Calculated properties

Compound; System; Theory; Remark; Valence band maximum below the vacuum level [eV]
tin oxide (SnO2); nanosheet; HSE06@PBE; -; 9.7
gallium selenide (GaSe); nanosheet, ΔL/L0 = +3% along the in-plane direction orthogonal to a shortest lattice vector, other dimensions clamped; PBE+SOC; -; 5.7
molybdenum tungsten telluride (MoW2Te6); nanosheet; LDA; -; 5.0
ordered InSe0.5S0.5; nanosheet; r²SCAN+D4; doubtful; 6.6
H1 Si3; nanosheet, both in-plane lattice constants changed by -1%; HSE06; -; 4.9
Bi3SbTe6; sheet, +0.5% biaxial strain in its plane; LDA; -; 5.3
W2Se3Te; sheet; r²SCAN+rVV10; doubtful; 5.4
As1 P1; nanosheet, both in-plane lattice constants changed by +0.75%; PBEsol; -; 4.6
HfZrTiSe6; sheet; WC; -; 5.3
hafnium tin sulfide (HfSn2S6); nanosheet; LAK; -; 7.2
PbO; sheet; PBEsol; -; 4.6
S1 Se5 W3; nanosheet; PBE; doubtful; 5.1
S1 Se1 W1; nanosheet; HSE06@PBE; doubtful; 5.2
molybdenum sulfide (MoS2); nanosheet, in the MoSe2 lattice; PBEsol; -; 5.8
I2 La1 Te2; nanosheet, in the HfTe2I2 lattice; LDA; -; 5.6
Ga3 Se1 Te2; nanosheet, both in-plane lattice constants changed by +1.5%; PBE0@PBE; doubtful; 6.0